Computed values

S3 Se1 Sn1 Ta1, two-dimensional crystal, in-plane strain: +1%, biaxial by DFT-PBE => electron work function 5.39 eV
ZrMoSe4, sheet by DFT-PBEsol => electron work function 5.12 eV
Nb1 Se1 Te1, two-dimensional crystal by DFT-PBE => electron work function 5.03 eV
Bi4 Ge1 Se8 Sn1, two-dimensional crystal by DFT-PBE (remark: doubtful) => electron work function 5.66 eV
Ge2SSe3, sheet by DFT-PBE => electron work function 5.67 eV
MoSSe, sheet by r²SCAN+rVV10 => electron work function 4.91 eV
CuMgO2, sheet by DFT-PBE => electron work function 5.15 eV
S2 Se2 Sn1 Zr1, two-dimensional crystal by vdW-DF-cx => electron work function 5.97 eV
Lu1 Nb1 S6, two-dimensional crystal, uniaxial strain ε<sub>yy</sub> = -1.5%, y in-plane and ⊥ shortest lattice vector by DFT-PBE => electron work function 5.79 eV
Bi2 Cu1 S4, two-dimensional crystal by DFT (r2SCAN) => electron work function 5.86 eV
Se8 Sn3 Ta1, two-dimensional crystal, in-plane strain: +2%, biaxial by DFT (r2SCAN) => electron work function 5.78 eV
Al1 As1 Cu1 I1, two-dimensional crystal, in-plane strain: +2.4%, biaxial by PBE+D3(BJ) (remark: doubtful) => electron work function 4.12 eV